Computed values

DFT (r2SCAN) gives a neutral In vacancy in InTi4N3 (space group P63/mmc) a change in net spin moment caused by a single vacancy of 0.00 μB.

r²SCAN+rVV10 predicts that a neutral vacancy on the Hg sublattice (V_Hg) in Zr15Ag2Hg2Sb (space group R-3c, #167) has a change in net spin moment caused by a single vacancy of 0.07 μB.

DFT (r2SCAN) predicts that a neutral Se vacancy in SrPd3Se4 (space group Pm-3n) has a change in net spin moment caused by a single vacancy of 0.00 μB.

DFT (r2SCAN) gives a neutral vacancy on the S sublattice (V_S) in NaSr4SiS4 (space group Pban, #50) a change in net spin moment caused by a single vacancy of 0.00 μB.

DFT (r2SCAN) gives a neutral vacancy on the Ti sublattice (V_Ti) in Zn4TiMo3O12 (space group Cm, #8) a change in net spin moment caused by a single vacancy of 2 μB.

DFT (r2SCAN) predicts that a neutral vacancy on the C sublattice (V_C) in PaTaC2 (space group R-3m, #166) has a change in net spin moment caused by a single vacancy of 0.75 μB.

r²SCAN+rVV10 predicts that a neutral vacancy on the Br sublattice (V_Br) in Ba4Te3Br (space group I4/mmm, #139) has a change in net spin moment caused by a single vacancy of 0.00 μB.

DFT (r2SCAN) predicts that a neutral vacancy on the B sublattice (V_B) in B14O (space group R3m, #160) has a change in net spin moment caused by a single vacancy of 1 μB.

DFT (r2SCAN) predicts that a neutral vacancy on the Zn sublattice (V_Zn) in Pd6Zn2B (space group Fm-3m, #225) has a change in net spin moment caused by a single vacancy of 0.00 μB.

DFT (r2SCAN) gives a neutral vacancy on the O sublattice (V_O) in KBa7Sc4Nb4O24 (space group P-43m, #215) a change in net spin moment caused by a single vacancy of 0.00 μB.

r²SCAN+D4 gives a neutral vacancy on the Se sublattice (V_Se) in Pt2GaSe6 (space group C2/m, #12) a change in net spin moment caused by a single vacancy of 0.00 μB.

r²SCAN+U predicts that a neutral vacancy on the O sublattice (V_O) in NiTi(BO3)2 (space group R-3, #148) has a change in net spin moment caused by a single vacancy of 0.00 μB.

r²SCAN+U predicts that a neutral vacancy on the Mo sublattice (V_Mo) in Y3MoO7 (space group C222_1, #20) has a change in net spin moment caused by a single vacancy of -6 μB.

DFT (r2SCAN) predicts that a neutral vacancy on the C sublattice (V_C) in TaW7C8 (space group P-6m2, #187) has a change in net spin moment caused by a single vacancy of 0.00 μB.

r²SCAN+rVV10 gives a neutral As vacancy in (AsH3)(H2S)7(As4S4)4 (space group P1) a change in net spin moment caused by a single vacancy of 1 μB.

DFT (r2SCAN) predicts that a neutral vacancy on the N sublattice (V_N) in CaBe2N2 (space group P4/mbm, #127) has a change in net spin moment caused by a single vacancy of 0.00 μB.

DFT (r2SCAN) predicts that a neutral vacancy on the O sublattice (V_O) in K2PbSi3O9 (space group P6_3/m, #176) has a change in net spin moment caused by a single vacancy of 0.00 μB.

DFT (r2SCAN) gives a neutral vacancy on the N sublattice (V_N) in BaHfN2 (space group Pna2_1, #33) a change in net spin moment caused by a single vacancy of 1 μB.

DFT (r2SCAN) predicts that a neutral vacancy on the Pd sublattice (V_Pd) in Sr4Ca3Pd17 (space group P-43m, #215) has a change in net spin moment caused by a single vacancy of 0.00 μB.

DFT (r2SCAN) predicts that a neutral vacancy on the Al sublattice (V_Al) in CrAlB4 (space group P6/mmm, #191) has a change in net spin moment caused by a single vacancy of 0.00 μB.

DFT (r2SCAN) predicts that a neutral Sc vacancy in ScCrO3 (space group Pnma) has a change in net spin moment caused by a single vacancy of 1.32 μB.

r²SCAN+rVV10 predicts that a neutral vacancy on the Se sublattice (V_Se) in Ba4LaSbSe4 (space group I4/m, #87) has a change in net spin moment caused by a single vacancy of 1.01 μB.

DFT (r2SCAN) predicts that a neutral vacancy on the Al sublattice (V_Al) in cubic AlAs has a change in net spin moment caused by a single vacancy of 2.97 μB.

r²SCAN+rVV10 gives a neutral Pt vacancy in Pt3SnBi2 (space group P63/mmc) a change in net spin moment caused by a single vacancy of 0.00 μB.

DFT (r2SCAN) predicts that a neutral Nb vacancy in Sr3Nb6Cl2F18 (space group P-3m1) has a change in net spin moment caused by a single vacancy of 1 μB.

DFT (r2SCAN) predicts that a neutral vacancy on the O sublattice (v_O) in Ag11V4O16 (space group P-1, #2) has a change in net spin moment caused by a single vacancy of 0.00 μB.

r²SCAN+U predicts that a neutral vacancy on the vanadium sublattice (v_V) in MgAl8V3O16 (space group P1, #1) has a change in net spin moment caused by a single vacancy of 1 μB.

DFT (r2SCAN) gives a neutral Ga vacancy in Rh2HfGa (space group I4/mmm) a change in net spin moment caused by a single vacancy of 0.00 μB.

DFT (r2SCAN) gives a neutral vacancy on the Sb sublattice (V_Sb) in Th6RuSb2 (space group P-62m, #189) a change in net spin moment caused by a single vacancy of 0.00 μB.

r²SCAN+rVV10 predicts that a neutral vacancy on the Te sublattice (V_Te) in Ba4GeTe2 (space group Pbam, #55) has a change in net spin moment caused by a single vacancy of 0.01 μB.

DFT (r2SCAN) predicts that a neutral vacancy on the N sublattice (V_N) in CoW3N6 (space group Cm, #8) has a change in net spin moment caused by a single vacancy of 0.00 μB.

DFT (r2SCAN) predicts that a neutral N vacancy in CaGd3Tb4N8 (space group R-3m) (remark: 4f moments left out) has a change in net spin moment caused by a single vacancy of 2.97 μB.